Q: What does GGA-PBEsol give for CaAgO2 in Cmme?
A: The longest distance from Ag to its first shell of neighbours is 2.261 Å.

Q: What does GGA-PBE give for Ag4Br5Na in C2/m (+2.4% equibiaxial strain in (001))?
A: The longest distance from Ag to its first shell of neighbours is 3.019 Å and the strain normal to the (001) plane is -2.663 %.

Task: estimate the GGA-PBEsol result for Ag5AuIn2 in C222.
Answer: longest distance from Ag to its first shell of neighbours 2.949 Å

Task: estimate the GGA-PBE result for AgAlMo2O8 in P2 (-4.5% equibiaxial strain in (001)).
Answer: longest distance from Ag to its first shell of neighbours 2.290 Å and strain normal to the (001) plane 3.947 %

Task: estimate the r2SCAN meta-GGA result for Ag3Bi2In3 in Pm (+2% equibiaxial strain in (001)) (remark: doubtful).
Answer: longest distance from Ag to its first shell of neighbours 3.476 Å

Task: estimate the GGA-PBEsol result for AgLiS2 in Pnnm (+0.75% strain applied along the [001] axis).
Answer: longest distance from Ag to its first shell of neighbours 2.392 Å and mean transverse strain -0.312 %

Q: What does r2SCAN meta-GGA give for Ag12SbSn3 in Pmm2 (-3% strain applied along the [100] axis)?
A: The longest distance from Ag to its first shell of neighbours is 3.168 Å and the mean transverse strain is 1.223 %.

Q: What does GGA-PBE give for Ag2CuSn in Pmm2 (at 20 GPa)?
A: The longest distance from Ag to its first shell of neighbours is 2.876 Å and the change in volume is -14.19 %.

Q: What does GGA-PBE give for Ag6CdLi5Sn4 in Fmm2 (-1% strain applied along the [001] axis)?
A: The longest distance from Ag to its first shell of neighbours is 3.096 Å and the mean transverse strain is 0.332 %.

Task: estimate the GGA-PBEsol result for AgCo2Pd in P2/m (-0.5% strain applied along the [001] axis).
Answer: longest distance from Ag to its first shell of neighbours 2.662 Å and mean transverse strain 0.176 %

Task: estimate the GGA-PBEsol result for Ag3Cu5O4 in Cm (+3% equibiaxial strain in (001)).
Answer: longest distance from Ag to its first shell of neighbours 2.119 Å and strain normal to the (001) plane -4.891 %

Task: estimate the GGA-PBE result for Ag2Ni3Sn2 in C2/m (+1.5% strain applied along the [010] axis).
Answer: longest distance from Ag to its first shell of neighbours 2.876 Å and mean transverse strain -0.527 %

Task: estimate the r2SCAN meta-GGA result for Ag2AuIn2 in Aea2.
Answer: longest distance from Ag to its first shell of neighbours 3.172 Å

Q: What does GGA-PBEsol give for Ag2Al2S3Se in C2 (-3% equibiaxial strain in (001))?
A: The longest distance from Ag to its first shell of neighbours is 2.628 Å and the strain normal to the (001) plane is 3.575 %.

Task: estimate the GGA-PBEsol result for AgCoSi2 in Pmn2_1 (at 3 GPa).
Answer: longest distance from Ag to its first shell of neighbours 3.068 Å and change in volume -2.118 %

Task: estimate the GGA-PBEsol result for AgCu5Pt2 in Cmmm (+0.75% equibiaxial strain in (010)).
Answer: longest distance from Ag to its first shell of neighbours 2.745 Å and strain normal to the (010) plane -1.064 %

Task: estimate the GGA-PBEsol result for Ag3Au3Sn2 in Pmm2 (-1.6% strain applied along the [010] axis).
Answer: longest distance from Ag to its first shell of neighbours 3.108 Å and mean transverse strain 0.663 %

Task: estimate the GGA-PBEsol result for Ag3Cu3Sn2 in Pmm2 (at 2.5 GPa).
Answer: longest distance from Ag to its first shell of neighbours 2.985 Å and change in volume -2.074 %